| formula | system | functional | remark | result |
|---|---|---|---|---|
| the reaction Ir(CH2CHCHCH2)(Cp)* → Ir(CH2CHCCH2)(Cp)* + H* on Ir(211) precovered with 7.7 NH per nm² | 1.82 nm² cell | rev-vdW-DF2 | the barrier may be too high, as the path starts above the reactants' lowest state | C-H distance in the transition state (breaking bond) 1.50 Å; magnitude of the transition state's imaginary frequency (rigid slab) 706 cm-1; net Bader charge on the adsorbate in the transition state -0.18 e; zero-point correction to the forward barrier -0.15 eV |
| CH₃C(CH)O* + O* → CH₃C(C)O* + OH* on Pt(111) | - | rev-vdW-DF2 | a lower path, on which other bonds change too, may exist | C-H distance in the transition state (breaking bond) 1.38 Å; H-O distance in the transition state (forming bond) 1.24 Å; magnitude of the transition state's imaginary frequency (rigid slab) 1469 cm-1; net Bader charge on the adsorbate in the transition state -0.74 e; zero-point correction to the forward barrier -0.16 eV |
| the reaction Rh(acac)(CO)2* → Rh(CH3C(O)CHC(CH2)O)(CO)2* + H* on Rh(111) precovered with 15.9 Zn per nm² | 1.57 nm² cell, acac: acetylacetonate | rev-vdW-DF2 | - | C-H distance in the transition state (breaking bond) 2.03 Å; magnitude of the transition state's imaginary frequency (rigid slab) 120 cm-1; net Bader charge on the adsorbate in the transition state -0.86 e; zero-point correction to the forward barrier -0.21 eV |
| reaction Ru(cod)(CO)3* → Ru(cyclo[CCH2CH2CHCHCH2CH2CH])(CO)3* + H* on Ru(0001) precovered with 7.5 NH per nm² | 1.59 nm² cell, cod: 1,5-cyclooctadiene | rev-vdW-DF2 | the layer has a lower arrangement that the search missed; the barrier may be too high, as the path starts above the reactants' lowest state; the saddle has no imaginary mode on a rigid slab | C-H distance in the transition state (breaking bond) 1.64 Å; net Bader charge on the adsorbate in the transition state -1.41 e; zero-point correction to the forward barrier -0.18 eV |
| the reaction N(CH3)2* → CH3NCH2* + H* on Si/Ti-terminated Ti5Si3(0001) | - | rev-vdW-DF2 | the saddle has no imaginary mode on a rigid slab; the program warned about an electronic state; the saddle is mainly another motion than the bond's breaking | C-H distance in the transition state (breaking bond) 1.84 Å; net Bader charge on the adsorbate in the transition state -1.48 e; zero-point correction to the forward barrier -0.15 eV |
| CH₃C(CH)CH₂* → CH₃C(CH)CH* + H*, Al/Cu-terminated θ-CuAl₂(101) | - | rev-vdW-DF2 | the surface itself rearranges | C-H distance in the transition state (breaking bond) 1.78 Å; magnitude of the transition state's imaginary frequency (rigid slab) 819 cm-1; net Bader charge on the adsorbate in the transition state -1.83 e; zero-point correction to the forward barrier -0.19 eV |